Relaxed structures from a DFT study of Ag on Ti's site in SrTiO3 (I4/mcm)

They can include metastable forms and reference structures, such as a clean host or a free molecule. Learned potentials proposed many of the starting structures, and made any amorphous part.

The perfect supercell (78 O, 26 Sr and 26 Ti atoms), relaxed in DD-r2SCAN:
130
Lattice="11.0356 -5.5178 0 8.2767 8.2767 3.913 -2.7588 2.759 11.7386" pbc="T T T"
Ti 0.047 0.007 0.049
O 8.256 -2.805 1.926
O 5.494 0.038 1.925
O 11.012 0.038 1.926
O 2.738 2.713 1.926
Sr 11.067 -2.754 1.99
Sr 2.79 0.004 1.99
Sr 8.308 0.004 1.99
Sr 5.549 2.764 1.99
O 9.599 -4.17 3.919
O 4.14 -1.414 3.858
O 6.899 -1.352 3.857
O 9.657 -1.414 3.858
O 12.417 -1.352 3.857
O 4.082 1.348 3.919
O 9.599 1.348 3.919
O 15.117 1.348 3.919
O 1.322 1.403 3.916
O 6.84 1.403 3.916
O 12.358 1.403 3.916
O 4.14 4.104 3.858
O 9.657 4.104 3.858
O 15.175 4.104 3.858
O 6.899 4.165 3.856
O 12.417 4.165 3.856
O 6.84 6.921 3.916
O 9.599 6.866 3.919
Ti 8.324 -2.752 3.962
Ti 5.565 0.007 3.962
Ti 11.083 0.007 3.962
Ti 2.806 2.766 3.962
Ti 8.324 2.766 3.962
Ti 13.842 2.766 3.962
Ti 5.565 5.525 3.962
Ti 11.083 5.525 3.962
O 8.253 -2.721 5.838
O 5.497 -0.046 5.838
O 11.015 -0.046 5.838
O 2.735 2.797 5.838
O 8.253 2.797 5.838
O 13.771 2.797 5.838
O 5.497 5.471 5.838
O 11.015 5.471 5.838
O 8.253 8.315 5.838
Sr 11.067 -2.755 5.903
Sr 2.79 0.005 5.903
Sr 8.308 0.005 5.903
Sr 13.826 0.005 5.903
Sr 5.549 2.763 5.903
Sr 11.067 2.763 5.903
Sr 16.585 2.763 5.903
Sr 8.308 5.523 5.903
Sr 13.826 5.523 5.903
O 6.84 -1.411 7.832
O 9.599 -1.355 7.829
O 1.381 1.345 7.77
O 6.899 1.345 7.77
O 12.416 1.345 7.77
O 4.14 1.407 7.769
O 9.658 1.407 7.769
O 15.176 1.407 7.769
O 1.323 4.107 7.832
O 6.841 4.107 7.832
O 12.358 4.107 7.832
O 4.081 4.162 7.828
O 9.599 4.162 7.829
O 15.116 4.162 7.829
O 6.898 6.863 7.771
O 9.658 6.924 7.769
Ti 8.324 -2.752 7.875
Ti 5.565 0.007 7.875
Ti 11.083 0.007 7.875
Ti 2.806 2.766 7.875
Ti 8.324 2.766 7.875
Ti 13.841 2.766 7.875
Ti 5.565 5.525 7.875
Ti 11.083 5.525 7.875
Ti 8.324 8.284 7.875
O 8.256 -2.805 9.751
Sr 2.79 0.004 9.816
O 5.494 0.038 9.751
Sr 8.308 0.004 9.816
O 11.012 0.038 9.751
O 2.738 2.713 9.751
O 8.256 2.713 9.751
O 13.774 2.712 9.751
Sr 0.031 2.764 9.815
Sr 5.549 2.764 9.815
Sr 11.067 2.764 9.815
Sr 2.79 5.522 9.816
Sr 8.308 5.522 9.816
Sr 13.826 5.522 9.816
O 5.494 5.556 9.751
O 11.012 5.556 9.751
O 8.256 8.23 9.751
Sr 5.549 8.282 9.815
O 6.899 -1.352 11.682
O 9.657 -1.414 11.683
O 4.082 1.348 11.744
O 9.599 1.348 11.745
O 1.322 1.403 11.741
O 6.84 1.404 11.741
O 12.358 1.403 11.741
O 4.14 4.104 11.683
O 9.657 4.104 11.683
O 15.175 4.104 11.683
O 1.381 4.165 11.682
O 6.899 4.166 11.682
O 12.417 4.165 11.682
O 4.082 6.866 11.745
O 6.84 6.921 11.741
O 9.599 6.866 11.745
O 12.358 6.921 11.741
O 6.899 9.683 11.682
Ti 5.565 0.007 11.788
Ti 11.083 0.007 11.788
Ti 2.806 2.766 11.788
Ti 8.324 2.766 11.788
Ti 13.842 2.766 11.788
Ti 5.565 5.525 11.788
Ti 11.083 5.525 11.788
Ti 8.324 8.284 11.788
Sr 11.067 2.763 13.729
O 13.771 2.797 13.664
O 5.497 5.472 13.664
Sr 8.308 5.523 13.728
O 11.015 5.471 13.664
Sr 13.826 5.523 13.728
Sr 5.549 8.281 13.729
O 8.253 8.315 13.664

The perfect supercell (78 O, 26 Sr and 26 Ti atoms), relaxed in HISS:
130
Lattice="11.0356 -5.5178 0 8.2767 8.2767 3.913 -2.7588 2.759 11.7386" pbc="T T T"
O 8.299 -2.755 1.922
O 5.54 0.003 1.922
O 11.058 0.003 1.922
O 2.781 2.763 1.922
Sr 11.004 -2.764 1.993
Sr 2.727 -0.005 1.993
Sr 8.245 -0.005 1.993
Sr 5.486 2.754 1.993
O 9.683 -4.138 3.887
O 4.167 -1.373 3.886
O 6.925 -1.378 3.887
O 9.684 -1.373 3.886
O 12.443 -1.378 3.887
O 1.407 1.387 3.886
O 4.165 1.38 3.887
O 6.925 1.387 3.886
O 9.683 1.38 3.887
O 12.442 1.387 3.886
O 15.201 1.38 3.887
O 4.167 4.145 3.886
O 6.925 4.14 3.887
O 9.684 4.145 3.886
O 12.443 4.14 3.887
O 15.202 4.145 3.886
O 6.925 6.905 3.886
O 9.683 6.898 3.887
Ti 8.231 -2.766 3.963
Ti 5.472 -0.007 3.963
Ti 10.99 -0.007 3.963
Ti 2.713 2.752 3.963
Ti 8.231 2.752 3.963
Ti 13.749 2.752 3.963
Ti 19.267 2.752 3.964
Ti 5.472 5.511 3.963
Ti 10.99 5.511 3.963
O 8.299 -2.756 5.835
O 5.54 0.004 5.835
O 11.058 0.004 5.835
O 2.781 2.762 5.835
O 8.299 2.762 5.835
O 13.817 2.762 5.835
O 5.54 5.522 5.835
O 11.058 5.522 5.835
O 8.299 8.28 5.835
Sr 11.004 -2.764 5.906
Sr 2.727 -0.005 5.906
Sr 8.245 -0.005 5.906
Sr 13.763 -0.005 5.906
Sr 5.486 2.754 5.906
Sr 11.004 2.754 5.906
Sr 16.522 2.754 5.906
Sr 8.245 5.513 5.906
Sr 13.763 5.513 5.906
O 6.924 -1.379 7.8
O 9.683 -1.372 7.798
O 1.408 1.386 7.799
O 4.166 1.381 7.8
O 6.925 1.386 7.799
O 9.684 1.381 7.8
O 12.443 1.386 7.799
O 15.202 1.381 7.8
O 1.406 4.139 7.8
O 4.166 4.146 7.798
O 6.924 4.139 7.8
O 9.683 4.146 7.798
O 12.442 4.139 7.8
O 15.201 4.146 7.799
O 6.925 6.904 7.799
O 9.684 6.899 7.8
Ti 8.231 -2.766 7.876
Ti 5.472 -0.007 7.876
Ti 10.99 -0.007 7.876
Ti 2.714 2.752 7.876
Ti 8.231 2.752 7.876
Ti 13.749 2.752 7.876
Ti 5.472 5.511 7.876
Ti 10.99 5.511 7.876
Ti 8.231 8.27 7.876
O 8.299 -2.755 9.748
O 5.54 0.003 9.748
O 11.058 0.003 9.748
O 2.781 2.763 9.748
O 8.299 2.763 9.748
O 13.817 2.763 9.748
O 5.54 5.521 9.748
O 11.058 5.521 9.748
O 8.299 8.281 9.748
Sr 2.727 -0.005 9.819
Sr 8.245 -0.005 9.819
Sr -0.031 2.754 9.819
Sr 5.486 2.754 9.819
Sr 11.004 2.754 9.819
Sr 2.727 5.513 9.819
Sr 8.245 5.513 9.819
Sr 13.763 5.513 9.819
Sr 5.486 8.272 9.819
O 6.925 -1.378 11.713
O 9.684 -1.373 11.712
O 1.407 1.387 11.711
O 4.165 1.38 11.712
O 6.925 1.387 11.711
O 9.683 1.38 11.712
O 12.442 1.387 11.711
O 1.407 4.14 11.713
O 4.167 4.145 11.712
O 6.925 4.14 11.713
O 9.684 4.145 11.712
O 12.443 4.14 11.713
O 15.202 4.145 11.712
O 4.165 6.898 11.712
O 6.925 6.905 11.711
O 9.683 6.898 11.713
O 12.442 6.905 11.711
O 6.925 9.658 11.713
Ti 5.472 -0.007 11.789
Ti 10.99 -0.007 11.789
Ti 2.714 2.752 11.789
Ti 8.231 2.752 11.789
Ti 13.749 2.752 11.789
Ti 5.472 5.511 11.789
Ti 10.99 5.511 11.789
Ti 8.231 8.27 11.789
Sr 11.004 2.754 13.732
O 13.817 2.762 13.661
O 5.54 5.522 13.661
Sr 8.245 5.513 13.732
O 11.058 5.522 13.661
Sr 13.763 5.513 13.732
Sr 5.486 8.272 13.732
O 8.299 8.28 13.661

The perfect supercell (78 O, 26 Sr and 26 Ti atoms), relaxed in r2SCAN:
130
Lattice="11.0356 -5.5178 0 8.2767 8.2767 3.913 -2.7588 2.759 11.7386" pbc="T T T"
Ti 0 0 0
O 8.277 -2.759 1.956
Sr 11.036 -2.759 1.956
Sr 2.759 0 1.956
O 5.518 0 1.956
Sr 8.277 0 1.956
O 11.036 0 1.957
O 2.759 2.759 1.956
Sr 5.518 2.759 1.956
O 9.566 -4.229 3.913
Ti 8.277 -2.759 3.913
O 4.229 -1.47 3.913
O 9.746 -1.47 3.913
O 6.988 -1.289 3.913
O 12.505 -1.289 3.913
Ti 5.518 0 3.913
Ti 11.036 0 3.913
O 4.048 1.289 3.913
O 9.566 1.289 3.913
O 15.084 1.289 3.913
O 1.289 1.47 3.913
O 6.807 1.47 3.913
O 12.325 1.47 3.913
Ti 2.759 2.759 3.913
Ti 8.277 2.759 3.913
Ti 13.795 2.759 3.913
O 4.229 4.048 3.913
O 9.746 4.048 3.913
O 15.264 4.048 3.913
O 6.988 4.229 3.913
O 12.505 4.229 3.913
Ti 5.518 5.518 3.913
Ti 11.036 5.518 3.913
O 9.566 6.807 3.913
O 6.807 6.988 3.913
O 8.277 -2.759 5.869
Sr 11.036 -2.759 5.869
Sr 2.759 0 5.869
O 5.518 0 5.869
Sr 8.277 0 5.869
O 11.036 0 5.869
Sr 13.795 0 5.869
O 2.759 2.759 5.869
Sr 5.518 2.759 5.869
O 8.277 2.759 5.869
Sr 11.036 2.759 5.869
O 13.795 2.759 5.869
Sr 16.554 2.759 5.869
O 5.518 5.518 5.869
Sr 8.277 5.518 5.869
O 11.036 5.518 5.869
Sr 13.795 5.518 5.869
O 8.277 8.277 5.869
Ti 8.277 -2.759 7.826
O 6.807 -1.47 7.826
O 9.566 -1.289 7.826
Ti 5.518 0 7.826
Ti 11.036 0 7.826
O 1.47 1.289 7.826
O 6.988 1.289 7.826
O 12.505 1.289 7.826
O 4.229 1.47 7.826
O 9.746 1.47 7.826
O 15.264 1.47 7.826
Ti 2.759 2.759 7.826
Ti 8.277 2.759 7.826
Ti 13.795 2.759 7.826
O 1.289 4.048 7.826
O 6.807 4.048 7.826
O 12.325 4.048 7.826
O 4.048 4.229 7.826
O 9.566 4.229 7.826
O 15.084 4.229 7.826
Ti 5.518 5.518 7.826
Ti 11.036 5.518 7.826
O 6.988 6.807 7.826
O 9.746 6.988 7.826
Ti 8.277 8.277 7.826
O 8.277 -2.759 9.782
Sr 2.759 0 9.782
O 5.518 0 9.782
Sr 8.277 0 9.782
O 11.036 0 9.782
Sr 0 2.759 9.782
O 2.759 2.759 9.782
Sr 5.518 2.759 9.782
O 8.277 2.759 9.782
Sr 11.036 2.759 9.782
O 13.795 2.759 9.782
Sr 2.759 5.518 9.782
O 5.518 5.518 9.782
Sr 8.277 5.518 9.782
O 11.036 5.518 9.782
Sr 13.795 5.518 9.782
Sr 5.518 8.277 9.782
O 8.277 8.277 9.782
O 9.747 -1.47 11.739
O 6.988 -1.289 11.739
Ti 5.518 0 11.739
Ti 11.036 0 11.739
O 4.048 1.289 11.739
O 9.566 1.289 11.739
O 1.289 1.47 11.739
O 6.807 1.47 11.739
O 12.325 1.47 11.739
Ti 2.759 2.759 11.739
Ti 8.277 2.759 11.739
Ti 13.795 2.759 11.739
O 4.229 4.048 11.739
O 9.747 4.048 11.739
O 15.264 4.048 11.739
O 1.47 4.229 11.739
O 6.988 4.229 11.739
O 12.505 4.229 11.739
Ti 5.518 5.518 11.739
Ti 11.036 5.518 11.739
O 4.048 6.807 11.739
O 9.566 6.807 11.739
O 6.807 6.988 11.739
O 12.325 6.988 11.739
Ti 8.277 8.277 11.739
O 6.988 9.747 11.739
Sr 11.036 2.759 13.695
O 13.795 2.759 13.695
O 5.518 5.518 13.695
Sr 8.277 5.518 13.695
O 11.036 5.518 13.695
Sr 13.795 5.518 13.695
Sr 5.518 8.277 13.695
O 8.277 8.277 13.695

A periodic cell (1 Ag, 78 O, 26 Sr and 25 Ti atoms, net moment 1 μB), relaxed in HSE06:
130
Lattice="11.0356 -5.5178 0 8.2767 8.2767 3.913 -2.7588 2.759 11.7386" pbc="T T T"
Ag 0.009 0.002 0.04
Sr 11.087 -2.755 1.949
Sr 5.57 2.754 1.95
O 8.292 -2.69 2.016
O 5.478 -0.09 2.015
O 10.99 -0.082 2.016
Sr 2.801 -0.008 1.979
Sr 8.326 0.012 1.958
O 2.845 2.887 2.033
O 6.652 6.931 3.835
O 9.572 -4.205 3.932
Ti 8.346 -2.758 3.881
Ti 5.585 0.006 3.89
Ti 11.101 0.009 3.891
O 4.047 1.302 3.937
O 9.551 1.296 3.935
O 15.013 1.265 3.925
O 1.295 1.438 3.859
O 6.806 1.43 3.895
O 12.291 1.464 3.891
Ti 13.875 2.737 3.895
Ti 2.824 2.756 3.888
Ti 8.351 2.762 3.891
Ti 5.544 5.471 3.882
Ti 11.122 5.513 3.918
O 9.541 6.755 3.903
O 4.175 -1.456 4.034
O 9.695 -1.457 4.049
O 6.937 -1.326 4.004
O 12.46 -1.31 3.996
O 9.718 4.045 4.036
O 15.249 4.028 4.033
O 6.941 4.193 3.998
O 12.471 4.235 3.997
O 4.183 4.045 4.11
O 8.221 -2.856 5.937
Sr 11.08 -2.747 5.877
Sr 2.813 -0.001 5.883
Sr 8.324 0 5.862
Sr 13.831 -0.008 5.877
O 5.525 0.065 5.928
O 11.059 0.073 5.927
O 2.687 2.665 5.94
Sr 5.569 2.748 5.876
O 8.232 2.682 5.93
O 13.747 2.685 5.922
Sr 11.087 2.752 5.874
Sr 16.605 2.755 5.871
Sr 8.323 5.512 5.871
Sr 13.843 5.519 5.877
O 5.531 5.591 5.941
O 11.045 5.584 5.922
O 8.203 8.142 5.944
Ti 8.327 -2.761 7.788
O 6.816 -1.443 7.836
O 9.58 -1.327 7.772
Ti 5.58 0.005 7.803
Ti 11.092 -0.002 7.807
Ti 2.816 2.765 7.802
Ti 8.34 2.763 7.801
Ti 13.859 2.762 7.805
O 6.816 4.075 7.849
O 12.333 4.076 7.842
O 4.054 4.184 7.808
O 9.572 4.19 7.809
O 15.093 4.191 7.796
Ti 5.586 5.522 7.8
Ti 11.104 5.52 7.82
O 6.931 1.313 7.949
O 12.452 1.319 7.95
O 4.173 1.432 7.905
O 9.692 1.436 7.908
O 15.21 1.436 7.91
O 1.299 4.077 7.86
O 9.699 6.956 7.918
Ti 8.342 8.283 7.883
O 1.409 1.31 7.963
O 6.934 6.829 7.975
O 8.346 -2.631 9.809
O 5.476 -0.079 9.839
O 10.991 -0.075 9.833
Sr 2.802 0.009 9.778
Sr 8.305 -0.004 9.781
Sr -0.003 2.769 9.8
O 2.788 2.811 9.849
Sr 5.552 2.775 9.769
O 8.29 2.824 9.843
Sr 11.079 2.762 9.77
O 13.825 2.846 9.838
O 5.465 5.431 9.846
O 11.001 5.435 9.838
Sr 2.795 5.531 9.768
Sr 8.325 5.516 9.79
Sr 13.838 5.516 9.776
Sr 5.555 8.275 9.786
O 8.306 8.363 9.812
Ti 11.078 0.027 11.708
Ti 5.525 0.058 11.711
O 1.28 1.454 11.719
O 6.799 1.459 11.719
O 12.34 1.465 11.672
Ti 13.844 2.75 11.723
Ti 2.79 2.816 11.715
Ti 8.326 2.776 11.714
Ti 5.58 5.528 11.71
Ti 11.1 5.521 11.723
O 9.573 6.839 11.736
O 6.815 6.955 11.703
O 12.331 6.953 11.724
O 7 -1.248 11.832
O 4.06 1.266 11.76
O 9.586 1.324 11.763
O 1.516 4.238 11.809
O 6.964 4.214 11.823
O 12.463 4.21 11.831
O 4.057 6.822 11.754
Ti 8.341 8.286 11.77
O 6.939 9.705 11.805
O 4.225 4.029 11.87
O 9.699 4.073 11.859
O 15.214 4.068 11.897
O -1.153 4.118 11.956
O 13.698 2.612 13.744
Sr 11.066 2.761 13.671
Sr 8.325 5.519 13.688
Sr 13.842 5.531 13.681
O 8.242 8.182 13.736
Sr 5.556 8.288 13.702
O 5.534 5.588 13.754
O 11.035 5.595 13.752

A periodic cell (1 Ag, 78 O, 26 Sr and 25 Ti atoms, charge -1, net moment 2 μB), relaxed in HSE06:
130
Lattice="11.0356 -5.5178 0 8.2767 8.2767 3.913 -2.7588 2.759 11.7386" pbc="T T T"
O 8.368 -2.796 1.912
Sr 11.037 -2.77 1.938
O 10.937 -0.059 1.895
O 5.405 -0.045 1.905
O 2.901 2.779 1.917
Sr 2.759 0.004 1.962
Sr 8.279 0.011 1.963
Sr 5.523 2.768 1.961
O 6.694 6.893 3.732
O 6.958 -1.36 3.792
O 12.486 -1.36 3.798
O 1.311 1.405 3.796
O 6.809 1.396 3.794
O 12.308 1.411 3.773
O 6.978 4.158 3.803
O 12.499 4.154 3.773
Ti 8.277 -2.727 3.924
O 4.201 -1.507 3.935
O 9.718 -1.513 3.935
Ti 5.519 0.037 3.934
Ti 11.033 0.039 3.933
O 4.055 1.248 3.929
O 9.559 1.224 3.924
O 15.042 1.216 3.941
Ti 2.753 2.787 3.936
Ti 8.289 2.795 3.935
Ti 13.805 2.776 3.935
O 9.751 3.957 3.937
O 15.236 4.003 3.937
Ti 5.485 5.524 3.942
Ti 11.065 5.525 3.933
O 9.578 -4.247 4.008
O 4.216 3.994 3.98
O 9.599 6.64 3.992
O 8.128 -2.794 5.809
O 5.607 -0.043 5.81
O 11.144 -0.027 5.8
O 2.645 2.71 5.818
O 8.176 2.704 5.815
O 13.682 2.707 5.807
O 11.175 5.429 5.83
O 5.622 5.484 5.828
Sr 11.039 -2.742 5.861
Sr 2.756 0.015 5.875
Sr 8.268 0.021 5.868
Sr 13.785 0.009 5.89
Sr 5.521 2.771 5.884
Sr 11.043 2.765 5.887
Sr 16.551 2.77 5.876
Sr 8.269 5.535 5.896
Sr 13.806 5.531 5.876
O 8.09 8.219 5.961
O 9.594 -1.353 7.639
O 4.192 1.397 7.685
O 9.716 1.392 7.708
O 15.239 1.385 7.705
O 4.067 4.145 7.704
O 9.584 4.146 7.707
O 15.105 4.145 7.684
O 9.733 6.899 7.713
Ti 8.27 -2.725 7.803
Ti 5.509 0.036 7.848
Ti 11.027 0.023 7.847
O 6.949 1.266 7.843
O 12.476 1.263 7.842
Ti 2.762 2.792 7.845
Ti 8.277 2.793 7.848
O 1.313 4.024 7.839
O 6.831 4.02 7.841
Ti 11.042 5.552 7.84
Ti 8.266 8.315 7.834
O 6.826 -1.481 7.855
O 1.439 1.267 7.864
Ti 13.79 2.79 7.856
O 12.355 4.009 7.868
Ti 5.519 5.554 7.858
O 6.947 6.767 7.921
O 8.459 -2.795 9.628
O 10.931 -0.053 9.709
O 5.372 -0.005 9.714
O 2.855 2.719 9.727
O 8.366 2.712 9.724
O 13.913 2.717 9.72
O 5.393 5.447 9.738
O 10.941 5.464 9.73
Sr 2.753 0.02 9.787
Sr 8.281 0.015 9.778
Sr 0.016 2.78 9.791
Sr 5.515 2.782 9.788
Sr 11.029 2.772 9.794
Sr 2.753 5.541 9.79
Sr 8.289 5.542 9.798
Sr 13.78 5.533 9.788
O 8.413 8.214 9.751
Sr 5.511 8.29 9.795
O 6.919 -1.211 11.567
O 1.291 1.41 11.623
O 12.352 1.419 11.571
O 6.784 1.463 11.622
O 1.503 4.194 11.622
O 6.989 4.185 11.625
O 12.491 4.158 11.618
O 6.821 6.917 11.617
O 12.348 6.912 11.617
O 6.969 9.667 11.565
O 9.585 1.273 11.749
Ti 8.274 8.321 11.739
Ti 5.532 0.032 11.754
Ti 11.036 0.015 11.772
O 4.035 1.258 11.767
Ti 2.776 2.788 11.766
Ti 8.27 2.788 11.762
Ti 13.774 2.778 11.769
O 4.229 4 11.776
O 9.723 4.024 11.757
O 15.233 4.022 11.772
O -1.168 4.067 11.821
Ti 5.521 5.55 11.761
Ti 11.03 5.548 11.759
O 4.076 6.775 11.762
O 9.6 6.776 11.772
O 13.653 2.666 13.633
O 5.611 5.476 13.644
O 11.148 5.461 13.636
O 8.168 8.23 13.637
Sr 11.016 2.767 13.691
Sr 8.277 5.54 13.689
Sr 13.787 5.547 13.685
Sr 5.516 8.297 13.698
Ag 5.515 11.014 15.629

A periodic cell (1 Ag, 78 O, 26 Sr and 25 Ti atoms, charge -3), relaxed in HSE06:
130
Lattice="11.0356 -5.5178 0 8.2767 8.2767 3.913 -2.7588 2.759 11.7386" pbc="T T T"
Ag 11.012 -5.445 0.066
O 8.445 -2.832 1.897
Sr 11.044 -2.744 1.938
O 10.931 -0.053 1.893
O 5.354 -0.014 1.912
O 2.971 2.851 1.928
Sr 2.764 -0.022 1.962
Sr 8.289 -0.002 1.963
Sr 5.547 2.753 1.962
O 17.643 1.312 3.6
O 6.957 -1.352 3.719
O 1.293 1.401 3.716
O 12.287 1.425 3.745
O 12.478 -1.358 3.776
O 6.796 1.397 3.792
O 6.991 4.147 3.814
O 12.532 4.142 3.756
Ti 8.267 -2.748 3.933
O 9.726 -1.515 3.936
Ti 5.525 0.025 3.926
Ti 11.029 0.031 3.927
O 9.534 1.188 3.938
Ti 2.77 2.782 3.933
Ti 8.305 2.792 3.922
Ti 13.79 2.771 3.924
Ti 5.486 5.535 3.939
Ti 11.042 5.533 3.905
O 4.212 -1.516 3.952
O 4.029 1.229 3.955
O 15.002 1.18 3.973
O 9.794 3.88 3.958
O 15.24 3.999 3.955
O 9.591 6.496 4.048
O 9.577 -4.23 4.108
O 4.205 3.95 4.061
O 8.057 -2.749 5.771
Sr 11.032 -2.732 5.844
O 5.639 -0.063 5.797
O 11.185 -0.001 5.789
O 2.559 2.691 5.815
O 8.168 2.7 5.826
O 13.666 2.7 5.808
Sr 2.768 0.002 5.872
Sr 8.254 0.011 5.86
Sr 13.785 -0.002 5.894
Sr 5.546 2.767 5.883
Sr 11.052 2.755 5.89
Sr 16.509 2.751 5.875
O 11.225 5.404 5.863
O 5.669 5.528 5.86
Sr 8.264 5.541 5.905
Sr 13.797 5.523 5.867
O 7.922 8.066 6.121
O 9.609 -1.316 7.563
O 4.176 1.419 7.595
O 15.114 4.15 7.63
O 9.718 1.407 7.697
O 15.239 1.382 7.711
O 4.06 4.139 7.665
O 9.586 4.147 7.71
O 9.749 6.891 7.718
Ti 8.253 -2.75 7.822
Ti 11.013 -0.008 7.837
O 6.945 1.282 7.848
Ti 2.771 2.779 7.828
Ti 8.278 2.779 7.834
O 1.314 4.041 7.85
Ti 11.045 5.547 7.815
Ti 8.256 8.318 7.834
O 6.821 -1.445 7.914
Ti 5.488 0.029 7.857
O 1.435 1.277 7.922
O 12.485 1.281 7.857
Ti 13.782 2.776 7.859
O 6.83 4.021 7.856
O 12.363 4.006 7.903
Ti 5.536 5.554 7.867
O 6.92 6.743 8.093
O 8.596 -2.801 9.531
Sr 8.301 0.006 9.738
O 10.909 -0.046 9.69
O 5.253 0.109 9.677
O 2.893 2.73 9.72
O 8.381 2.711 9.726
O 13.971 2.754 9.71
O 10.94 5.465 9.746
Sr 2.718 0.024 9.789
Sr 0.028 2.794 9.807
Sr 5.51 2.783 9.785
Sr 11.016 2.771 9.778
O 5.328 5.396 9.766
Sr 2.755 5.548 9.764
Sr 8.319 5.533 9.815
Sr 13.761 5.523 9.794
O 8.5 8.188 9.81
Sr 5.498 8.278 9.81
O 6.829 -1.089 11.34
O 12.378 1.478 11.475
O 6.977 9.663 11.475
O 1.264 1.456 11.622
O 6.756 1.536 11.63
O 7.03 4.224 11.62
O 12.52 4.183 11.617
O 1.599 4.275 11.595
O 6.823 6.921 11.605
O 12.353 6.928 11.604
Ti 8.267 8.33 11.702
Ti 5.523 0.019 11.751
Ti 11.058 0.002 11.778
O 3.983 1.278 11.805
O 9.571 1.269 11.762
Ti 2.789 2.789 11.769
Ti 8.25 2.766 11.75
Ti 13.743 2.753 11.777
O 4.277 3.98 11.83
O 9.752 4.022 11.766
O 15.245 4.041 11.807
Ti 5.519 5.545 11.751
Ti 11.022 5.53 11.757
O 4.086 6.778 11.774
O 9.615 6.768 11.825
O -0.977 4.073 11.855
O 13.579 2.587 13.621
O 11.19 5.446 13.643
Sr 10.997 2.768 13.693
O 5.63 5.475 13.658
Sr 8.268 5.543 13.674
Sr 13.79 5.565 13.692
O 8.142 8.231 13.652
Sr 5.511 8.362 13.743
